Simulation summary

Within DFT-PBEsol, Ta solute at the fcc Ir Σ5 (001) twist boundary (solute coverage of 1.35 nm⁻²) (remark: the same calculation in r2SCAN missed its lab check) is found to have a min. E_seg, E(most stable segregation site) − E(most stable site in bulk Ir) of -0.25 eV.